Computed values

Measurements on BaO (Fm-3m) find an electron affinity of 1.3 eV. At the r2SCAN+rVV10 level, the (11-20) NiAs-type BaO surface (P6₃/mmc) (7.5 Å thin film) shows an electron affinity of 0.6 eV. At the DFT-PBEsol level, a (11-20) slab of cesium zinc indium chloride (CsZnInCl₆) (P312) (6.5 Å thin film) shows an electron affinity of 4.0 eV. According to DFT (LDA), the (11-20) InGa₄As₂Sb₃ surface (R3m) (8.5 Å thin film) has an electron affinity of 4.1 eV. According to DFT (LDA), a (100) film of BiAlO3 (about 8 Å thick (on the ordered crystal's own axes)) has an electron affinity of 3.5 eV. At the DFT-r2SCAN level, the (110) BaGeAs₂ surface (I-42d) (13.2 Å thin film) shows an electron affinity of 3.1 eV. At the HSE12 level, a freestanding sheet of PdGeSe₄ shows an electron affinity of 5.0 eV. At the DFT-r2SCAN level, the (100) BaLaNiRuO₆ surface (I-4) (8.3 Å thin film) shows an electron affinity of 4.6 eV. According to BEEF-vdW, a (010) slab of barium magnesium oxide (BaMgO₂) (Pnma) (8.7 Å thin film) has an electron affinity of 2.2 eV. At the HSE12 level, a (010) slab of strontium yttrium gold selenide (SrYAuSe₃) (P2₁/m) (4.1 Å thin film) shows an electron affinity of 3.2 eV. At the DFT-HSE06 level, the (11-20) surface of LaYCu2O4 (P-3m1) (5.5 Å film) shows an electron affinity of 1.4 eV. According to DFT-PBEsol, a (010) slab of scandium silver tin sulfide (ScAgSnS₃) (Cmcm) (20.5 Å thin film) has an electron affinity of 4.3 eV. At the DFT (LDA) level, a (001) slab of calcium vanadium nitride (Ca₃VN₃) (Cmcm) (10.0 Å thin film) shows an electron affinity of 1.9 eV.